Calculated properties

We ran r2SCAN on substitutional Ru solute on the Ti site at the (0001) deformation fault (I2) in titanium (Ti) [P6₃/mmc] and found that its distance from Ru to its nearest atom (on the site nearest the fault plane) is 2.586 Å, its distance from Ru to its nearest atom (far from the fault) is 2.529 Å and its relaxation volume (far from the fault) is -4.5 Å³.